Computed values

Ca on Ga's site in beta-Ga2O3 (C2/m) (on the Ga site with 6 O neighbours at a mean 2.00 Å, net spin 1 μB at charge 0 and 0 μB at charge -1) was studied in HISS (remark: such values missed their lab check), where its PL band width W(0 K) for electron capture by the 0 state equals 0.59 eV.
The Si–Si complex (SiHf–SiHf) in monoclinic HfO2 (total spin moment of 0 μB in the -2 charge state and 1 μB in the -3 charge state, with a metastable structure in the -2 charge state) was studied in DD-r2SCAN (remark: a lower electronic state was found; one charge is never the lowest (negative U); the pair isn't bound at some charges; one vibration describes it poorly; the host also self-traps holes; such values missed their lab check), where its emission FWHM at 0 K for hole capture in charge state -3 equals 0.41 eV.